DFT results

triclinic Mo4 Ni1 W1 in P1̄; r²SCAN; density of states within about 0.4 eV of the Fermi energy 0.983 states/eV per atom; Hill-averaged shear modulus G_H 91.24 GPa; Hill-averaged Young's modulus 245.3 GPa; polycrystalline Poisson's ratio ν (Hill average) 0.344; polycrystalline longitudinal elastic wave velocity v_l 5.760 km s⁻¹; isotropic aggregate V_S 2.808 km s⁻¹
orthorhombic Mo1 S6 Te2 W2 Zr1 in Imm2; r²SCAN; density of states within about 0.4 eV of the Fermi energy 0.404 states/eV per atom
tetragonal Ba2 Pd4 Sb3 Sn1 in P4̄m2, neutral Sb monovacancy (4-fold site), periodic cell with 30 atoms; r²SCAN; density of states within about 0.4 eV of the Fermi energy 0.538 states/eV per atom
La2Pd3AgP4 in P-4m2; HSE06; density of states within about 0.4 eV of the Fermi energy 0.262 states/eV per atom; Hill-averaged shear modulus G_H 47.06 GPa; Hill-averaged Young's modulus 125.1 GPa; elastic constant C11 180.8 GPa; elastic constant C12 91.52 GPa; elastic constant C13 91.34 GPa
tetragonal Ca2 Cu4 Ga3 Si1 in P4̄m2; PBEsol; density of states within about 0.4 eV of the Fermi energy 0.404 states/eV per atom
HfTaSnS6 in P3m1, neutral S vacancy (site 5 of 6), 36-atom cell; MS-B86bl; density of states within about 0.4 eV of the Fermi energy 0.193 states/eV per atom
orthorhombic In1 Se1 in Pmmn, Sn replacing In (6-fold site), 1/12 substitution; HSE06; density of states within about 0.4 eV of the Fermi energy 0.142 states/eV per atom
D024 TiPt3 in P63/mmc, Re substituting for Pt (site 1 of 2), 1 in 24; HSE12 (remark: doubtful: the average over energy may be far from the value at the Fermi level itself, and can even change the other way); density of states within about 0.4 eV of the Fermi energy 0.263 states/eV per atom
triclinic S3 Se7 Sn3 Zr2 in P1, neutral Sn monovacancy (site 1 of 3), periodic cell with 30 atoms; rVV10 (remark: doubtful: it relaxed to a cell whose proportions differ from the given one's by over 8%); density of states within about 0.4 eV of the Fermi energy 0.478 states/eV per atom
cubic Ni2 Yb1 in Fd3̄m, neutral Yb monovacancy, periodic cell with 24 atoms; HSE06 (remark: doubtful); density of states within about 0.4 eV of the Fermi energy 0.495 states/eV per atom
orthorhombic Au2 Cu1 Pd5 in Pbam, Li replacing Pd (site 3 of 3), 1/20 substitution; r2SCAN+rVV10; density of states within about 0.4 eV of the Fermi energy 0.894 states/eV per atom
tetragonal Au1 Co2 Pd9 in P4/mmm, Mn replacing Co, 1/8 substitution; r²SCAN; density of states within about 0.4 eV of the Fermi energy 0.856 states/eV per atom; spin polarization ratio near the Fermi energy -35.24 %; M_tot per cell 30.32 Bohr magnetons; largest atomic spin magnetic moment 4.076 Bohr magnetons
orthorhombic Ag1 Cu3 Sb4 Sr2 in C222, Eu replacing Sr, 1/6 substitution; r²SCAN; density of states within about 0.4 eV of the Fermi energy 0.449 states/eV per atom; spin polarization ratio near the Fermi energy 36.56 %; M_tot per cell 6.787 Bohr magnetons; largest atomic spin magnetic moment 6.509 Bohr magnetons
tetragonal Se1 Ta2 in P4/nmm, As replacing Ta (14-fold site), 1/16 substitution; optB88-vdW; density of states within about 0.4 eV of the Fermi energy 0.587 states/eV per atom
Sc3NiAu2 in P4/mmm, Cu substituting for Au, 1 in 8; HSE06; density of states within about 0.4 eV of the Fermi energy 0.519 states/eV per atom
tetragonal O2 Sc4 Sn3 Y2 in I4/mmm, Ge replacing Sn (8-fold site), 1/9 substitution; r2SCAN+SOC; density of states within about 0.4 eV of the Fermi energy 0.498 states/eV per atom